According to DFT (PBE), a (100) slab of ordered In₀.₅Ga₀.₅As (C2) (8.4 Å film) has a calculated band gap of 0.96 eV. In the lab, In0.5Ga0.5As (alloy, F-43m) shows a band gap of 0.72 eV (polycrystal, 300 K, direct, n = 5e16 to 2.5e18 cm-3, photoconductivity).
At the SevenNet-l3i5 (machine-learned potential) level, a (101) slab of KFe₂As₂ (I4/mmm) (7.2 Å film) shows a surface energy of 0.79 J/m2.
According to SevenNet-l3i5 (machine-learned potential), the (11-20) surface of HfZrCN (P3m1) (6.4 Å film) has a surface energy of 2.17 J/m2.
At the DFT (PBE) level, a two-dimensional structure of BiSbI₆ shows a formation energy of -0.58 eV/atom.
At the DFT (r2SCAN) level, a neutral La monovacancy in LaCo₂Ge (R-3m) (32-atom cell, from the pure elements) shows a formation energy of 3.81 eV.
According to PBEsol+D3(BJ), the (11-20) surface of rhombohedral Bi (R-3m) (4.6 Å film) has a work function of 4.10 eV. When Bi (A7, R-3m) is measured, the work function is 4.36 eV (photoelectric).
According to rSCAN, a Ge atom occupying a Sb lattice site in zinc-blende gallium(III) antimonide (F-43m) (25% Ge) has a calculated widest gap near the Fermi level of 0.646 eV and a calculated gap between filled and empty levels of 0.000 eV. When undoped GaSb (zincblende, F-43m) is measured, the band gap is 0.73 eV (300 K).
At the DFT (PBEsol) level, a (11-20) slab of ordered InAs₀.₅Sb₀.₅ (P3m1) (6.7 Å film) shows an ionization potential of 5.01 eV.